Computed values

Formula  Case  Theory  Average distance between Ga and the coordinating ring N of the ligand [angstrom]  Average Ga–OH bond length [angstrom]  d_avg(Ga–OH₂) [angstrom]  Number of H-bonds donated to outer-shell waters  Number of hydrogen bonds donated to the solute by outer-shell water molecules
[Ga(C3H4N2)2(OH)(H2O)3]²⁺(aq)  octahedral, singlet, ligand bound by 2 ring N, protonated at ring N ×2; ligand, in any protonation state: pyrazole  B3LYP-D4/C-PCM with 12 explicit outer waters  2.063  1.931  2.031  7  2